1. tetragonal zinc scandium nitride ZnSc12N13 in I4/m: r2SCAN calculated density 4.45 g/cm3, formation energy ΔEcp relative to the most competing phases 60 meV per atom, atomization energy per atom 6.26 eV per atom, DOS(EF) 0.16 per eV per atom
2. cubic Fe-Rh compound Fe3Rh in Fm-3m: r2SCAN calculated density 8.93 g/cm3, atomization energy per atom 4.99 eV per atom, DOS(EF) 0.284 per eV per atom
3. rhombohedral hafnium titanium nitride Hf3TiN4 in R-3m: r2SCAN calculated density 11.95 g/cm3, formation energy ΔEcp relative to the most competing phases 43 meV per atom, atomization energy per atom 7.25 eV per atom, DOS(EF) 0.32 per eV per atom
4. rhombohedral Li2Sc2CO2 in R-3m: r2SCAN calculated density 3.40 g/cm3, formation energy ΔEcp relative to the most competing phases 20 meV per atom, atomization energy per atom 5.56 eV per atom
5. rhombohedral manganese cobalt aluminum silicide Mn2Co4AlSi in R-3m: r2SCAN calculated density 7.50 g/cm3, formation energy ΔEcp relative to the most competing phases -9 meV per atom, atomization energy per atom 4.64 eV per atom, DOS(EF) 0.36 per eV per atom
6. monoclinic strontium protactinium phosphide Sr2PaP3 in C2/m: r2SCAN+rVV10 calculated density 5.19 g/cm3, formation energy ΔEcp relative to the most competing phases -123 meV per atom, atomization energy per atom 5.01 eV per atom
7. SiP in R-3c: r2SCAN+rVV10 calculated density 2.30 g/cm3, formation energy ΔEcp relative to the most competing phases 14 meV per atom, atomization energy per atom 4.34 eV per atom; vs experiment: SiP (Cmc21): density = 2.4 g/cm³ (powder)
8. rhombohedral lithium copper sulfide LiCuS in R-3m: r2SCAN+D4 calculated density 4.01 g/cm3, formation energy ΔEcp relative to the most competing phases 53 meV per atom
9. WC-type vanadium mononitride: r2SCAN calculated density 6.36 g/cm3, formation energy ΔEcp relative to the most competing phases -188 meV per atom, atomization energy per atom 6.09 eV per atom, DOS(EF) 0.10 per eV per atom; vs experiment: VN (Fm-3m): cohesive energy = 293 kcal/mol; VN (cubic, Fm-3m): density = 6.04 g/cm³
10. tetragonal TiIrPt6BeSi in I4mm: r2SCAN calculated density 16.46 g/cm3, formation energy ΔEcp relative to the most competing phases 43 meV per atom, atomization energy per atom 6.17 eV per atom, DOS(EF) 0.40 per eV per atom
11. monoclinic gold scandium oxide Au3ScO6 in C2/m: r2SCAN calculated density 8.96 g/cm3, atomization energy per atom 4.23 eV per atom
12. cubic KLiTlFeF6 in F-43m: r2SCAN calculated density 5.21 g/cm3, formation energy ΔEcp relative to the most competing phases 6 meV per atom, atomization energy per atom 4.18 eV per atom